{"formula": "Er2LaNa3Te6", "sg": "C2/m", "xc": "r2SCAN+rVV10", "average atomic basin volume of sodium from Bader analysis [Å³]": 10.1, "average atomic basin volume of lanthanum from Bader analysis [Å³]": 23.1, "average atomic basin volume of erbium from Bader analysis [Å³]": 17.1, "average atomic basin volume of tellurium from Bader analysis [Å³]": 48.8}
{"formula": "GaSbF6", "sg": "C2/m", "xc": "r2SCAN", "average atomic basin volume of gallium from Bader analysis [Å³]": 6.5, "average atomic basin volume of antimony from Bader analysis [Å³]": 15.6, "average atomic basin volume of fluorine from Bader analysis [Å³]": 15.9}
{"formula": "Au4Mg3Y", "sg": "P4/mmm", "xc": "r2SCAN", "average atomic basin volume of yttrium from Bader analysis [Å³]": 14.4, "average atomic basin volume of magnesium from Bader analysis [Å³]": 6.1, "average atomic basin volume of gold from Bader analysis [Å³]": 30.1}
{"formula": "IrNiFe14", "sg": "Cmmm", "xc": "r2SCAN", "average atomic basin volume of iron from Bader analysis [Å³]": 11.5, "average atomic basin volume of nickel from Bader analysis [Å³]": 12.3, "average atomic basin volume of iridium from Bader analysis [Å³]": 18.3}
{"formula": "Sn2NpTl3Te6", "sg": "C2/m", "xc": "r2SCAN+rVV10", "average atomic basin volume of thallium from Bader analysis [Å³]": 31.8, "average atomic basin volume of neptunium from Bader analysis [Å³]": 22.7, "average atomic basin volume of tin from Bader analysis [Å³]": 24.7, "average atomic basin volume of tellurium from Bader analysis [Å³]": 40.2}
{"formula": "Mg4Ag", "sg": "I4/mmm", "xc": "r2SCAN", "average atomic basin volume of magnesium from Bader analysis [Å³]": 16.6, "average atomic basin volume of silver from Bader analysis [Å³]": 36.5}
{"formula": "FePtO4", "sg": "I41md", "xc": "r2SCAN+U", "average atomic basin volume of iron from Bader analysis [Å³]": 7.5, "average atomic basin volume of platinum from Bader analysis [Å³]": 11.8, "average atomic basin volume of oxygen from Bader analysis [Å³]": 11.2}
{"formula": "Al6Au12Sr", "sg": "R-3m", "xc": "r2SCAN", "average atomic basin volume of strontium from Bader analysis [Å³]": 19.6, "average atomic basin volume of gold from Bader analysis [Å³]": 24.5, "average atomic basin volume of aluminum from Bader analysis [Å³]": 7.0}
{"formula": "Yb7Co4InGe12", "sg": "P4/m", "xc": "r2SCAN", "average atomic basin volume of ytterbium from Bader analysis [Å³]": 15.7, "average atomic basin volume of cobalt from Bader analysis [Å³]": 14.1, "average atomic basin volume of indium from Bader analysis [Å³]": 26.9, "average atomic basin volume of germanium from Bader analysis [Å³]": 20.8}
{"formula": "lead zirconate", "sg": "P21/c", "xc": "r2SCAN", "average atomic basin volume of lead from Bader analysis [Å³]": 22.4, "average atomic basin volume of zirconium from Bader analysis [Å³]": 10.2, "average atomic basin volume of oxygen from Bader analysis [Å³]": 14.2}
{"formula": "ZnMg2Sr2", "sg": "C2/c", "xc": "r2SCAN", "average atomic basin volume of strontium from Bader analysis [Å³]": 25.1, "average atomic basin volume of magnesium from Bader analysis [Å³]": 28.5, "average atomic basin volume of zinc from Bader analysis [Å³]": 50.6}
{"formula": "AgLaGe2S6", "sg": "C2/c", "xc": "r2SCAN", "average atomic basin volume of silver from Bader analysis [Å³]": 22.3, "average atomic basin volume of lanthanum from Bader analysis [Å³]": 21.7, "average atomic basin volume of germanium from Bader analysis [Å³]": 13.3, "average atomic basin volume of sulfur from Bader analysis [Å³]": 28.5}
{"formula": "Co2La2Ge", "sg": "C2/c", "xc": "r2SCAN", "average atomic basin volume of lanthanum from Bader analysis [Å³]": 22.1, "average atomic basin volume of cobalt from Bader analysis [Å³]": 17.3, "average atomic basin volume of germanium from Bader analysis [Å³]": 23.7}
{"formula": "Fe6V7", "sg": "R-3m", "xc": "r2SCAN", "average atomic basin volume of vanadium from Bader analysis [Å³]": 11.5, "average atomic basin volume of iron from Bader analysis [Å³]": 13.3}
{"formula": "Cs3GaSe3", "sg": "C2/m", "xc": "r2SCAN+rVV10", "average atomic basin volume of cesium from Bader analysis [Å³]": 40.2, "average atomic basin volume of gallium from Bader analysis [Å³]": 14.9, "average atomic basin volume of selenium from Bader analysis [Å³]": 42.5}
{"formula": "PaOsPO", "sg": "P4/nmm", "xc": "r2SCAN", "average atomic basin volume of protactinium from Bader analysis [Å³]": 17.4, "average atomic basin volume of osmium from Bader analysis [Å³]": 16.3, "average atomic basin volume of phosphorus from Bader analysis [Å³]": 15.5, "average atomic basin volume of oxygen from Bader analysis [Å³]": 11.1}
{"formula": "NpLiCs2Cl6", "sg": "Fm-3m", "xc": "r2SCAN+U", "average atomic basin volume of cesium from Bader analysis [Å³]": 38.6, "average atomic basin volume of lithium from Bader analysis [Å³]": 3.8, "average atomic basin volume of neptunium from Bader analysis [Å³]": 20.6, "average atomic basin volume of chlorine from Bader analysis [Å³]": 33.6}
{"formula": "scheelite-type BiLiF4", "xc": "r2SCAN", "average atomic basin volume of lithium from Bader analysis [Å³]": 3.1, "average atomic basin volume of bismuth from Bader analysis [Å³]": 15.8, "average atomic basin volume of fluorine from Bader analysis [Å³]": 14.7}
{"formula": "Ba2OBrF", "sg": "P3m1", "xc": "r2SCAN+rVV10", "average atomic basin volume of barium from Bader analysis [Å³]": 26.7, "average atomic basin volume of oxygen from Bader analysis [Å³]": 21.2, "average atomic basin volume of bromine from Bader analysis [Å³]": 39.9, "average atomic basin volume of fluorine from Bader analysis [Å³]": 15.6}
{"formula": "La6GeSe4", "sg": "Cmcm", "xc": "r2SCAN+rVV10", "average atomic basin volume of lanthanum from Bader analysis [Å³]": 26.1, "average atomic basin volume of germanium from Bader analysis [Å³]": 39.3, "average atomic basin volume of selenium from Bader analysis [Å³]": 32.4}
{"formula": "Al3Ti2Zr3", "sg": "P63/mcm", "xc": "r2SCAN", "average atomic basin volume of zirconium from Bader analysis [Å³]": 18.9, "average atomic basin volume of titanium from Bader analysis [Å³]": 13.4, "average atomic basin volume of aluminum from Bader analysis [Å³]": 23.4}
{"formula": "Ni3Zr3As4", "sg": "I-43d", "xc": "r2SCAN", "average atomic basin volume of zirconium from Bader analysis [Å³]": 13.5, "average atomic basin volume of nickel from Bader analysis [Å³]": 13.0, "average atomic basin volume of arsenic from Bader analysis [Å³]": 20.3}
{"formula": "CrYSr3O6", "sg": "R-3c", "xc": "r2SCAN+U", "average atomic basin volume of strontium from Bader analysis [Å³]": 16.3, "average atomic basin volume of yttrium from Bader analysis [Å³]": 12.9, "average atomic basin volume of chromium from Bader analysis [Å³]": 7.7, "average atomic basin volume of oxygen from Bader analysis [Å³]": 14.3}
{"formula": "TcCeBa2O6", "sg": "Fm-3m", "xc": "r2SCAN", "average atomic basin volume of barium from Bader analysis [Å³]": 23.1, "average atomic basin volume of cerium from Bader analysis [Å³]": 14.9, "average atomic basin volume of technetium from Bader analysis [Å³]": 10.3, "average atomic basin volume of oxygen from Bader analysis [Å³]": 13.4}
{"formula": "Zn8Rh4Sc", "sg": "I4/mmm", "xc": "r2SCAN", "average atomic basin volume of scandium from Bader analysis [Å³]": 12.1, "average atomic basin volume of rhodium from Bader analysis [Å³]": 18.4, "average atomic basin volume of zinc from Bader analysis [Å³]": 13.8}
{"formula": "AlCuNiHf", "sg": "P-6m2", "xc": "r2SCAN", "average atomic basin volume of hafnium from Bader analysis [Å³]": 13.8, "average atomic basin volume of nickel from Bader analysis [Å³]": 18.6, "average atomic basin volume of copper from Bader analysis [Å³]": 17.4, "average atomic basin volume of aluminum from Bader analysis [Å³]": 8.4}
{"formula": "thallium tetrafluoroborate", "sg": "Pnma", "xc": "r2SCAN", "average atomic basin volume of thallium from Bader analysis [Å³]": 28.9, "average atomic basin volume of boron from Bader analysis [Å³]": 1.0, "average atomic basin volume of fluorine from Bader analysis [Å³]": 15.4}
{"formula": "AlIr2TiLa", "sg": "I-4m2", "xc": "r2SCAN", "average atomic basin volume of lanthanum from Bader analysis [Å³]": 20.7, "average atomic basin volume of titanium from Bader analysis [Å³]": 10.5, "average atomic basin volume of iridium from Bader analysis [Å³]": 29.3, "average atomic basin volume of aluminum from Bader analysis [Å³]": 7.0}
{"formula": "CuHfSc2", "sg": "P4/mmm", "xc": "r2SCAN", "average atomic basin volume of scandium from Bader analysis [Å³]": 12.9, "average atomic basin volume of hafnium from Bader analysis [Å³]": 31.2, "average atomic basin volume of copper from Bader analysis [Å³]": 23.3}
{"formula": "C6H12N5NaO5", "sg": "P-1", "xc": "r2SCAN+rVV10", "average atomic basin volume of sodium from Bader analysis [Å³]": 8.4, "average atomic basin volume of carbon from Bader analysis [Å³]": 9.5, "average atomic basin volume of oxygen from Bader analysis [Å³]": 18.3, "average atomic basin volume of nitrogen from Bader analysis [Å³]": 12.9, "average atomic basin volume of hydrogen from Bader analysis [Å³]": 3.2}
{"formula": "Na2CsBSe3", "sg": "Pmmn", "xc": "r2SCAN+rVV10", "average atomic basin volume of cesium from Bader analysis [Å³]": 41.2, "average atomic basin volume of sodium from Bader analysis [Å³]": 9.9, "average atomic basin volume of boron from Bader analysis [Å³]": 8.4, "average atomic basin volume of selenium from Bader analysis [Å³]": 42.4}
{"formula": "CoZn2TeO6", "sg": "C2/c", "xc": "r2SCAN+U", "average atomic basin volume of zinc from Bader analysis [Å³]": 10.5, "average atomic basin volume of cobalt from Bader analysis [Å³]": 9.3, "average atomic basin volume of tellurium from Bader analysis [Å³]": 8.5, "average atomic basin volume of oxygen from Bader analysis [Å³]": 12.7}